Relaxed structures from a DFT study of a free-standing (010) film of 6 cation layers cut from polar orthorhombic (Pca21) ZrO2; polar axis c, with 2 × (O replaced by NH) on each face per 27 Å² cell

They can include metastable forms, forms that only their symmetry keeps from distorting, and reference structures, such as a clean host or a free molecule. Many lattices were held, and may come from another functional. Learned potentials proposed many of the starting structures, and made any amorphous part.

A film (4 H, 4 N, 20 O and 12 Zr atoms), relaxed in r2SCAN+rVV10:
40
Lattice="5.0847 0 0 0 5.2732 0 0 0 30.8" pbc="T T F"
H 4.453 4.437 7.023
H 0.538 3.342 7.143
N 5.01 3.931 7.715
O 2.416 1.318 8.027
Zr 1.276 0.065 9.109
Zr 3.637 2.531 9.189
N 2.499 4.007 9.965
O 4.954 1.156 10.121
O 5 3.731 10.335
O 2.455 1.328 10.633
Zr 1.262 2.808 11.544
Zr 3.759 5.086 11.487
O 3.018 3.404 12.537
O 0.52 4.635 12.518
O 3.055 0.732 13.232
O 0.45 1.938 13.172
Zr 1.229 0.174 14.214
Zr 3.758 2.474 14.231
O 5.046 3.87 15.22
O 2.497 4.068 15.209
O 5.046 1.233 15.588
O 2.497 1.431 15.599
Zr 1.229 2.81 16.594
Zr 3.758 5.111 16.577
O 3.055 3.369 17.576
O 0.45 4.574 17.636
O 3.017 0.767 18.271
O 0.519 1.999 18.29
Zr 1.261 0.171 19.264
Zr 3.758 2.448 19.32
O 2.453 3.964 20.175
O 4.999 1.094 20.473
O 4.953 3.792 20.686
N 2.498 1.37 20.843
Zr 3.636 5.166 21.619
Zr 1.276 2.701 21.699
O 2.416 3.953 22.781
N 5.005 1.297 23.093
H 0.529 0.712 23.673
H 4.443 1.808 23.777
